Mn3W2Si in P6_3/mmc; DFT (r2SCAN); calculated band-gap energy 0.00 eV
CrInCdS4 in Imma; hybrid DFT (HSE06); calculated band-gap energy 2.40 eV
ZrLi11As5 in Cm; DD-r2SCANH with spin-orbit coupling; calculated band-gap energy 1.56 eV
BaAgTeF in P4/nmm; G0W0 with spin-orbit coupling; calculated band-gap energy 2.61 eV